With DFT-PBEsol, we obtain for PtNi4Al5 (space group P4/m) a N(E) within ~0.2 eV of E_F of 0.401 states/eV per atom.

Calculations on Mn2NiAl3 (space group P4/mmm) with BLYP yield a N(E) within ~0.2 eV of E_F of 0.493 states/eV per atom, a spin polarization near E_F of -28.09 % and a largest local spin magnetic moment μ_spin of 2.129 μB.

With DFT-PBEsol, we obtain for Fe5CoRh2 (space group I4/mmm) (-2.25% biaxial strain parallel to (001)) a N(E) within ~0.2 eV of E_F of 0.749 states/eV per atom, a spin polarization near E_F of -48.37 %, a largest local spin magnetic moment μ_spin of 2.847 μB, an energy relative to the unstrained structure of 11.10 meV per atom and an average in-plane stress (tensile positive) of -5.905 GPa.

Calculations on Hg8Ge (space group I4/mmm) with vdW-DF3-opt1 yield a N(E) within ~0.2 eV of E_F of 0.403 states/eV per atom.

Calculations on Sr2FeO3H (space group Immm) with rVV10+U yield a N(E) within ~0.2 eV of E_F of 0.054 states/eV per atom, a spin polarization near E_F of -55.04 % and a largest local spin magnetic moment μ_spin of 4.303 μB.

With r2SCAN+rVV10, we obtain for MgNb3Ir2NiIn2 (space group Amm2) a N(E) within ~0.2 eV of E_F of 0.466 states/eV per atom.

With BEEF-vdW, we obtain for AuInSn4 (space group I-4m2) a N(E) within ~0.2 eV of E_F of 0.602 states/eV per atom.

With DFT-PBEsol, we obtain for HgPbMg2Te4 (space group C2/m) a N(E) within ~0.2 eV of E_F of 0.219 states/eV per atom.

With DFT-HSE06, we obtain for LiMg2La (space group Fm-3m) a N(E) within ~0.2 eV of E_F of 0.348 states/eV per atom and a mean Fermi velocity ⟨v_F⟩ of 4.153 10⁵ m/s.

With r2SCAN+rVV10, we obtain for CoNi3GeSi3 (space group R3) (ε_biax = +3% in the (0001) plane, all other strains zero) a N(E) within ~0.2 eV of E_F of 0.355 states/eV per atom, an energy relative to the unstrained structure of 26.70 meV per atom and an average in-plane stress (tensile positive) of 11.71 GPa.

Calculations on Y3PtCd2 (space group P-3m1) with HSEsol yield a N(E) within ~0.2 eV of E_F of 0.460 states/eV per atom.

With DFT (LDA), we obtain for Co4CuAl5 (space group P4/mmm) a N(E) within ~0.2 eV of E_F of 0.420 states/eV per atom.

Calculations on TiGaO3 (space group R3c) with v2-sregTM yield a N(E) within ~0.2 eV of E_F of 0.610 states/eV per atom, a spin polarization near E_F of 99.58 % and a largest local spin magnetic moment μ_spin of 0.862 μB.

With DFT (LDA), we obtain for L12 Cu3Au a N(E) within ~0.2 eV of E_F of 0.273 states/eV per atom, a G_VRH of 57.53 GPa, a Hill-averaged Young's modulus of 157.0 GPa, an elastic constant C11 of 227.1 GPa, an elastic constant C12 of 176.5 GPa and an elastic constant C44 of 98.77 GPa. Measurements on Cu3Au (Pm-3m) find a C11 of 190.7 GPa (fcc, single crystal, ordered), a C12 of 138.3 GPa (fcc, single crystal, ordered) and a C44 of 66.3 GPa (fcc, single crystal, ordered). Measurements on Cu3Au (fcc, Fm-3m) find a Young's modulus of 114.74 GPa (polycrystal).

With DFT-r2SCAN, we obtain for TiCuSiP (space group P4/nmm) (in the ZrCuSiP lattice) a N(E) within ~0.2 eV of E_F of 0.244 states/eV per atom.

With WC, we obtain for CuInSn (space group P4mm) (external pressure of 1 GPa) a N(E) within ~0.2 eV of E_F of 0.409 states/eV per atom.